Relaxed structures from a DFT study of Mg on Al's site at the Al core of the 30° Shockley partial in AlAs (F-43m)

They can include metastable forms and reference structures, such as a clean host or a free molecule. Learned potentials proposed many of the starting structures, and made any amorphous part.

The defect in the perfect supercell (Al287As288Mg, charge -1), relaxed in r2SCAN:
576
Lattice="20.8685 -19.675 0 20.8685 19.675 0 0 0 16.0646" pbc="T T T"
As 20.866 -17.216 0
Al 23.184 -16.396 0
As 16.23 -13.933 0
As 23.183 -13.937 0
Al 18.548 -13.115 0
Al 25.503 -13.117 0
As 11.593 -10.655 0
As 18.548 -10.655 0
As 25.5 -10.659 0.001
Al 13.911 -9.835 0
Al 20.867 -9.837 0
As 13.911 -7.376 0
As 20.865 -7.378 0
As 27.797 -7.379 0.014
Al 9.274 -6.556 0
Al 16.23 -6.556 0
Al 23.185 -6.559 0
As 9.274 -4.097 0
As 16.231 -4.097 0
As 23.189 -4.099 0
As 30.152 -4.106 -0.001
Al 4.634 -3.279 0
Al 11.592 -3.277 0
Al 18.551 -3.279 0
Al 25.512 -3.283 -0.001
As 4.636 -0.82 0
As 11.593 -0.818 0
As 18.552 -0.821 0
As 25.509 -0.822 -0.001
As 32.454 -0.795 0.014
As 39.418 -0.822 0
Al 6.954 0.001 0
Al 13.912 0.003 0
Al 20.871 0 -0.001
Al 27.831 -0.004 -0.001
As 6.955 2.459 0
As 13.912 2.46 0
As 20.871 2.459 -0.001
As 27.827 2.458 0
As 34.781 2.464 0.001
Al 9.274 3.282 0
Al 16.232 3.28 -0.001
Al 23.19 3.278 -0.001
Al 30.144 3.281 0
Al 37.098 3.281 0
As 9.275 5.737 -0.001
As 16.232 5.735 -0.001
As 23.189 5.737 -0.001
As 30.143 5.742 0
Al 11.595 6.571 -0.001
Al 18.548 6.561 0
Al 25.507 6.557 0
Al 32.462 6.56 0
As 18.549 9.018 -0.001
As 25.507 9.017 0
Al 13.928 9.845 0.023
Al 20.865 9.838 0
Al 27.824 9.839 0
As 20.871 12.297 -0.001
As 27.825 12.298 0
Al 16.227 13.097 0.023
Al 23.186 13.115 -0.001
As 23.186 15.575 0
Al 18.537 16.389 -0.001
Al 20.864 19.673 0.001
As 13.96 12.262 0.071
Al 19.706 -16.397 2.008
As 19.706 -13.936 2.008
As 26.665 -13.936 2.008
Al 15.07 -13.115 2.008
Al 22.025 -13.117 2.008
As 15.07 -10.655 2.008
As 22.024 -10.658 2.009
As 28.986 -10.655 2.006
Al 10.434 -9.836 2.008
Al 17.389 -9.836 2.008
Al 24.344 -9.838 2.009
As 10.434 -7.376 2.007
As 17.388 -7.376 2.008
As 24.333 -7.379 2.013
As 31.307 -7.374 1.999
Al 12.752 -6.556 2.008
Al 19.708 -6.558 2.008
Al 26.652 -6.56 2.014
Al 33.647 -6.577 2.007
As 5.796 -4.098 2.008
As 12.752 -4.097 2.008
As 19.71 -4.099 2.007
As 26.667 -4.099 2.009
As 33.618 -4.106 2
Al 8.114 -3.278 2.008
Al 15.071 -3.277 2.008
Al 22.031 -3.28 2.007
Al 28.993 -3.286 1.999
Al 35.935 -3.29 1.999
As 1.159 -0.819 2.008
As 8.114 -0.819 2.008
As 15.072 -0.819 2.008
As 22.03 -0.821 2.007
As 28.985 -0.822 2.009
As 35.938 -0.824 2.006
Al 3.476 0.001 2.008
Al 10.433 0.002 2.008
Al 17.392 0 2.007
Al 24.351 -0.002 2.007
Al 31.3 0.013 2.015
Al 38.254 -0.004 2.006
As 3.477 2.46 2.008
As 10.434 2.459 2.008
As 17.392 2.457 2.007
As 24.349 2.458 2.007
As 31.3 2.472 2.013
As 38.257 2.458 2.008
Al 5.796 3.281 2.008
Al 12.753 3.282 2.008
Al 19.711 3.279 2.007
Al 26.669 3.277 2.007
Al 33.621 3.281 2.009
As 12.754 5.737 2.007
As 19.711 5.737 2.007
As 26.667 5.738 2.007
As 33.621 5.742 2.009
Al 15.079 6.546 2.016
Al 8.117 6.563 2.006
Al 22.028 6.558 2.007
Al 28.984 6.56 2.008
As 15.083 8.991 2.021
As 22.029 9.017 2.007
As 28.984 9.02 2.008
Al 10.441 9.845 1.999
Al 17.391 9.836 2.012
Al 24.346 9.837 2.008
As 17.418 12.294 2.021
As 24.349 12.297 2.007
Al 19.722 13.114 2.016
Al 26.665 13.118 2.007
As 19.71 15.575 2.007
Al 22.024 16.395 2.008
As 20.866 -17.216 4.016
Al 23.184 -16.395 4.016
As 16.229 -13.936 4.016
As 23.186 -13.936 4.016
Al 18.547 -13.117 4.016
Al 25.506 -13.115 4.015
As 11.593 -10.655 4.016
As 18.547 -10.657 4.016
As 25.506 -10.657 4.016
Al 13.911 -9.835 4.016
Al 20.866 -9.838 4.017
Al 27.828 -9.836 4.013
As 13.91 -7.376 4.016
As 20.862 -7.378 4.018
As 27.825 -7.378 4.015
Al 9.275 -6.556 4.016
Al 16.229 -6.557 4.016
Al 23.181 -6.559 4.02
Al 30.151 -6.563 4.007
As 9.274 -4.097 4.016
As 16.231 -4.098 4.016
As 23.188 -4.099 4.017
As 30.146 -4.101 4.014
As 37.098 -4.103 4.013
Al 4.636 -3.278 4.016
Al 11.593 -3.277 4.016
Al 18.551 -3.28 4.015
Al 25.51 -3.281 4.016
Al 32.469 -3.286 4.007
As 4.637 -0.819 4.016
As 11.593 -0.819 4.016
As 18.552 -0.822 4.015
As 25.507 -0.82 4.017
As 32.461 -0.821 4.016
As 39.416 -0.822 4.015
Al 6.955 0.002 4.016
Al 13.912 0.002 4.016
Al 20.871 -0.001 4.015
Al 27.828 -0.003 4.016
Al 34.78 -0.005 4.013
As 6.955 2.461 4.016
As 13.913 2.459 4.016
As 20.871 2.458 4.015
As 27.826 2.459 4.017
As 34.78 2.458 4.016
Al 9.275 3.283 4.016
Al 16.235 3.272 4.019
Al 23.19 3.278 4.015
Al 30.142 3.285 4.02
Al 37.097 3.277 4.016
As 9.276 5.74 4.015
As 16.238 5.725 4.022
As 23.19 5.737 4.015
As 30.142 5.744 4.018
Al 11.597 6.563 4.014
Al 18.553 6.556 4.017
Al 25.507 6.557 4.015
Al 32.461 6.56 4.017
As 11.596 9.02 4.013
As 18.556 9.013 4.018
As 25.508 9.017 4.015
Al 13.919 9.836 4.015
Al 20.872 9.835 4.018
Al 27.824 9.839 4.015
As 13.915 12.294 4.031
As 20.883 12.294 4.022
As 27.827 12.299 4.015
Al 16.234 13.11 4.015
Al 23.195 13.116 4.019
As 23.188 15.576 4.016
Al 18.545 16.39 4.015
Al 20.864 19.673 4.016
Al 19.706 -16.397 6.024
As 19.707 -13.936 6.024
As 26.665 -13.935 6.024
Al 15.07 -13.117 6.024
Al 22.026 -13.116 6.024
As 15.069 -10.656 6.024
As 22.027 -10.657 6.024
As 28.986 -10.656 6.024
Al 10.433 -9.835 6.024
Al 17.388 -9.837 6.024
Al 24.347 -9.837 6.024
As 10.434 -7.376 6.024
As 17.385 -7.377 6.024
As 24.346 -7.378 6.024
As 31.302 -7.377 6.024
Al 12.752 -6.556 6.024
Al 19.704 -6.558 6.024
Al 26.669 -6.56 6.024
Al 33.626 -6.562 6.023
As 5.797 -4.097 6.024
As 12.752 -4.097 6.024
As 19.709 -4.099 6.024
As 26.667 -4.1 6.024
As 33.619 -4.1 6.024
Al 8.115 -3.277 6.024
Al 15.072 -3.278 6.024
Al 22.029 -3.279 6.024
Al 28.991 -3.285 6.024
Al 35.939 -3.287 6.024
As 1.158 -0.82 6.024
As 8.115 -0.818 6.024
As 15.072 -0.82 6.024
As 22.028 -0.82 6.024
As 28.986 -0.822 6.024
As 35.938 -0.823 6.024
Al 3.475 0.001 6.024
Al 10.434 0.003 6.024
Al 17.394 -0.005 6.024
Al 24.349 -0.001 6.024
Al 31.306 -0.004 6.024
Al 38.256 -0.004 6.024
As 3.476 2.46 6.024
As 10.434 2.461 6.024
As 17.396 2.45 6.024
As 24.348 2.459 6.024
As 31.302 2.459 6.024
As 38.257 2.458 6.024
Al 5.795 3.281 6.024
Al 12.754 3.282 6.024
Al 19.713 3.276 6.024
Al 26.667 3.278 6.024
Al 33.621 3.277 6.024
As 12.754 5.739 6.024
As 19.715 5.734 6.024
As 26.666 5.738 6.024
As 33.62 5.739 6.024
Al 8.117 6.562 6.024
Al 15.076 6.555 6.024
Al 22.031 6.556 6.024
Al 28.982 6.563 6.024
As 15.076 9.012 6.024
As 22.034 9.014 6.024
As 28.983 9.022 6.024
Al 10.44 9.84 6.024
Al 17.393 9.835 6.024
Al 24.35 9.836 6.024
As 17.397 12.294 6.024
As 24.357 12.296 6.024
Al 19.712 13.113 6.024
Al 26.67 13.118 6.024
As 19.709 15.574 6.024
Al 22.025 16.394 6.024
As 20.866 -17.216 8.032
Al 23.184 -16.395 8.032
As 16.229 -13.936 8.032
As 23.186 -13.936 8.032
Al 18.547 -13.117 8.032
Al 25.506 -13.115 8.032
As 11.593 -10.655 8.032
As 18.547 -10.657 8.032
As 25.506 -10.657 8.032
Al 13.911 -9.835 8.032
Al 20.866 -9.838 8.031
Al 27.828 -9.836 8.034
As 13.91 -7.376 8.032
As 20.862 -7.378 8.03
As 27.824 -7.377 8.032
Al 9.275 -6.556 8.033
Al 16.229 -6.556 8.033
Al 23.181 -6.559 8.028
Al 30.151 -6.564 8.041
As 9.274 -4.097 8.032
As 16.231 -4.098 8.033
As 23.188 -4.099 8.031
As 30.145 -4.101 8.033
As 37.097 -4.103 8.034
Al 4.636 -3.278 8.032
Al 11.593 -3.277 8.032
Al 18.551 -3.28 8.033
Al 25.51 -3.281 8.032
Al 32.469 -3.286 8.041
As 4.637 -0.819 8.032
As 11.593 -0.819 8.032
As 18.552 -0.822 8.034
As 25.507 -0.82 8.031
As 32.461 -0.821 8.032
As 39.416 -0.822 8.033
Al 6.955 0.002 8.032
Al 13.912 0.002 8.032
Al 20.871 -0.001 8.033
Al 27.828 -0.003 8.032
Al 34.78 -0.005 8.034
As 6.956 2.461 8.032
As 13.913 2.459 8.032
As 20.871 2.458 8.034
As 27.825 2.459 8.031
As 34.779 2.458 8.032
Al 9.275 3.283 8.032
Al 16.235 3.272 8.03
Al 23.19 3.278 8.033
Al 30.142 3.285 8.028
Al 37.097 3.277 8.033
As 9.276 5.74 8.033
As 16.238 5.725 8.027
As 23.189 5.737 8.034
As 30.142 5.744 8.03
Al 11.597 6.563 8.033
Al 18.553 6.556 8.031
Al 25.507 6.557 8.033
Al 32.461 6.56 8.031
As 11.596 9.02 8.034
As 18.556 9.013 8.03
As 25.508 9.017 8.034
Al 13.919 9.836 8.032
Al 20.872 9.835 8.031
Al 27.824 9.839 8.033
As 13.915 12.294 8.015
As 20.883 12.294 8.027
As 27.827 12.299 8.034
Al 16.233 13.11 8.032
Al 23.195 13.116 8.03
As 23.188 15.576 8.032
Al 18.545 16.391 8.034
Al 20.864 19.673 8.033
Al 19.706 -16.397 10.04
As 19.706 -13.937 10.04
As 26.665 -13.935 10.04
Al 15.07 -13.115 10.04
Al 22.025 -13.117 10.04
As 15.07 -10.655 10.04
As 22.024 -10.658 10.039
As 28.986 -10.655 10.042
Al 10.434 -9.836 10.04
Al 17.389 -9.836 10.04
Al 24.344 -9.838 10.039
As 10.434 -7.376 10.041
As 17.388 -7.376 10.04
As 24.333 -7.379 10.034
As 31.307 -7.374 10.048
Al 12.752 -6.556 10.041
Al 19.708 -6.558 10.04
Al 26.651 -6.56 10.033
Al 33.646 -6.577 10.039
As 5.796 -4.098 10.041
As 12.752 -4.097 10.04
As 19.71 -4.099 10.041
As 26.666 -4.099 10.038
As 33.618 -4.106 10.048
Al 8.114 -3.278 10.04
Al 15.071 -3.277 10.041
Al 22.03 -3.28 10.04
Al 28.993 -3.286 10.048
Al 35.934 -3.289 10.049
As 1.159 -0.819 10.04
As 8.114 -0.819 10.04
As 15.072 -0.819 10.041
As 22.03 -0.821 10.041
As 28.985 -0.821 10.038
As 35.938 -0.824 10.042
Al 3.476 0.001 10.04
Al 10.433 0.002 10.04
Al 17.392 0 10.041
Al 24.351 -0.002 10.041
Al 31.3 0.013 10.033
Al 38.254 -0.004 10.042
As 3.477 2.46 10.04
As 10.434 2.459 10.04
As 17.392 2.457 10.041
As 24.349 2.458 10.041
As 31.299 2.472 10.034
As 38.257 2.458 10.04
Al 5.796 3.281 10.04
Al 12.753 3.282 10.04
Al 19.711 3.279 10.041
Al 26.668 3.277 10.04
Al 33.621 3.281 10.039
As 12.754 5.737 10.041
As 19.711 5.737 10.041
As 26.667 5.738 10.041
As 33.621 5.742 10.039
Al 15.079 6.545 10.032
Al 8.117 6.563 10.042
Al 22.028 6.558 10.041
Al 28.984 6.56 10.04
As 15.083 8.991 10.027
As 22.029 9.017 10.041
As 28.984 9.02 10.041
Al 10.441 9.845 10.048
Al 17.391 9.836 10.036
Al 24.346 9.837 10.041
As 17.418 12.294 10.027
As 24.349 12.297 10.042
Al 19.723 13.114 10.032
Al 26.665 13.118 10.041
As 19.71 15.575 10.041
Al 22.024 16.395 10.041
As 20.866 -17.216 12.048
Al 23.184 -16.396 12.048
As 16.23 -13.933 12.048
As 23.183 -13.937 12.047
Al 18.548 -13.115 12.048
Al 25.503 -13.117 12.048
As 11.593 -10.655 12.048
As 18.548 -10.655 12.048
As 25.5 -10.659 12.047
Al 13.911 -9.835 12.048
Al 20.867 -9.837 12.048
As 13.911 -7.376 12.048
As 20.865 -7.378 12.048
As 27.797 -7.379 12.033
Al 9.274 -6.556 12.049
Al 16.23 -6.556 12.048
Al 23.185 -6.559 12.048
As 9.274 -4.097 12.048
As 16.231 -4.097 12.048
As 23.189 -4.099 12.048
As 30.152 -4.106 12.048
Al 4.634 -3.279 12.049
Al 11.592 -3.277 12.048
Al 18.551 -3.279 12.048
Al 25.512 -3.283 12.049
As 4.636 -0.82 12.048
As 11.593 -0.818 12.048
As 18.552 -0.821 12.049
As 25.509 -0.822 12.048
As 32.453 -0.795 12.033
As 39.418 -0.822 12.049
Al 6.954 0.001 12.048
Al 13.912 0.003 12.049
Al 20.871 0 12.049
Al 27.831 -0.004 12.049
As 6.955 2.459 12.048
As 13.912 2.46 12.049
As 20.871 2.459 12.049
As 27.827 2.458 12.048
As 34.781 2.464 12.047
Al 9.274 3.282 12.048
Al 16.232 3.28 12.049
Al 23.19 3.278 12.049
Al 30.144 3.282 12.048
Al 37.098 3.281 12.048
As 9.275 5.737 12.048
As 16.232 5.735 12.05
As 23.189 5.738 12.049
As 30.143 5.742 12.048
Al 11.595 6.571 12.049
Al 18.548 6.561 12.049
Al 25.507 6.558 12.049
Al 32.462 6.56 12.048
As 18.549 9.018 12.049
As 25.507 9.017 12.049
Al 13.928 9.846 12.024
Al 20.865 9.838 12.049
Al 27.824 9.839 12.049
As 13.959 12.262 11.975
As 20.871 12.297 12.05
As 27.825 12.298 12.049
Al 16.227 13.097 12.024
Al 23.186 13.115 12.05
As 23.186 15.575 12.049
Al 18.537 16.389 12.049
Al 20.864 19.673 12.048
Al 27.821 -9.837 12.05
Al 30.124 -6.576 12.063
As 37.095 -4.106 12.055
Al 32.472 -3.256 12.063
Al 34.779 0.002 12.051
As 11.598 9.023 12.055
Al 19.711 -16.39 14.056
As 19.709 -13.931 14.056
As 26.655 -13.947 14.056
Al 15.07 -13.115 14.056
Al 22.027 -13.114 14.056
As 15.07 -10.655 14.056
As 22.026 -10.655 14.056
As 28.965 -10.682 14.056
Al 10.434 -9.836 14.056
Al 17.389 -9.836 14.056
Al 24.346 -9.837 14.056
Al 31.274 -9.828 14.056
As 10.434 -7.376 14.056
As 17.388 -7.376 14.056
As 24.341 -7.378 14.056
As 31.21 -7.411 14.055
Al 12.752 -6.556 14.056
Al 19.708 -6.558 14.056
Al 26.664 -6.563 14.056
Mg 33.619 -6.559 14.056
As 5.796 -4.098 14.057
As 12.752 -4.097 14.056
As 19.71 -4.099 14.056
As 26.669 -4.101 14.056
As 33.62 -4.003 14.055
Al 8.113 -3.277 14.056
Al 15.071 -3.277 14.056
Al 22.031 -3.28 14.056
Al 28.996 -3.288 14.056
Al 35.92 -3.257 14.056
As 1.156 -0.822 14.056
As 8.114 -0.819 14.056
As 15.072 -0.819 14.056
As 22.03 -0.821 14.056
As 28.988 -0.823 14.056
As 35.956 -0.795 14.056
Al 3.472 -0.003 14.056
Al 10.433 0.003 14.056
Al 17.392 0 14.056
Al 24.351 -0.002 14.056
Al 31.307 0.002 14.056
Al 38.265 0.013 14.056
As 3.472 2.455 14.056
As 10.434 2.46 14.056
As 17.392 2.457 14.056
As 24.349 2.458 14.056
As 31.302 2.465 14.056
As 38.264 2.471 14.056
Al 5.79 3.273 14.056
Al 12.753 3.285 14.056
Al 19.71 3.28 14.056
Al 26.669 3.277 14.056
Al 33.621 3.28 14.056
As 12.753 5.741 14.056
As 19.71 5.738 14.056
As 26.667 5.738 14.056
As 33.621 5.741 14.056
Al 8.104 6.547 14.056
Al 15.072 6.569 14.056
Al 22.027 6.559 14.056
Al 28.984 6.56 14.056
As 15.066 9.021 14.056
As 22.028 9.017 14.057
As 28.984 9.02 14.056
Al 17.381 9.843 14.056
Al 24.345 9.837 14.057
As 17.384 12.3 14.056
As 24.349 12.296 14.057
Al 19.698 13.112 14.056
Al 26.665 13.118 14.057
As 19.706 15.573 14.056
Al 22.02 16.392 14.056
Al 30.124 -6.577 16.048
Al 32.472 -3.256 16.048
Al 27.821 -9.838 16.062
As 37.095 -4.106 16.058
Al 34.779 0.002 16.062
As 11.598 9.023 16.057
